Ag2Au6Ga2Sb in Cm / DFT-LDA (remark: doubtful) / E_mix (ref. Au8Ga2Sb and Ag8Ga2Sb, both C2/m): -20.66 meV atom⁻¹